First-principles data

| compound | symmetry | theory | result |
|---|---|---|---|
| MgScTa | I4mm | r²SCAN | softest optical mode frequency at q = 0 (negative if unstable) 145.2 cm^-1; basal-plane ρe-ph at 300 K 46.78 μΩ cm; 300 K lattice-scattering resistivity along c 90.32 μΩ cm; λe-ph 0.513; mean free path le of conduction electrons at 300 K 10.47 nm |
| Ga3Al2N4Sb | R3m | SevenNet-l3i5 (machine-learned potential) | softest optical mode frequency at q = 0 (negative if unstable) 36.07 cm^-1 |